Ba8Mg (I4/mmm); PET-MAD-S 1.6 (machine-learned potential); single-crystal elastic constant C44 9.79 GPa; Poisson's ratio (Voigt–Reuss–Hill average) 0.247; polycrystalline P-wave velocity 2.214 km s⁻¹; transverse wave speed c$_{T}$ in a polycrystalline solid 1.284 km s⁻¹; Debye temperature Θ$_{D}$ from the average sound velocity 109.8 K
intermetallic CoPt$_{2}$Ni$_{3}$ (#164); EAM (force field); single-crystal elastic constant C44 57.41 GPa; Poisson's ratio (Voigt–Reuss–Hill average) 0.355; polycrystalline P-wave velocity 4.355 km s⁻¹; transverse wave speed c$_{T}$ in a polycrystalline solid 2.066 km s⁻¹; Debye temperature Θ$_{D}$ from the average sound velocity 300.5 K
CoAg3Cu2 (P3m1); PET-OMat-S (machine-learned potential); single-crystal elastic constant C44 28.53 GPa; Poisson's ratio (Voigt–Reuss–Hill average) 0.364; polycrystalline P-wave velocity 4.080 km s⁻¹; transverse wave speed c$_{T}$ in a polycrystalline solid 1.887 km s⁻¹; Debye temperature Θ$_{D}$ from the average sound velocity 257.7 K
Ga2CrAlO6 (R3); SevenNet-l3i5 (machine-learned potential); single-crystal elastic constant C44 90.24 GPa; highest zone-center phonon frequency of the computed cell 659.2 cm⁻¹; Poisson's ratio (Voigt–Reuss–Hill average) 0.296; polycrystalline P-wave velocity 7.871 km s⁻¹; transverse wave speed c$_{T}$ in a polycrystalline solid 4.235 km s⁻¹; Debye temperature Θ$_{D}$ from the average sound velocity 658.6 K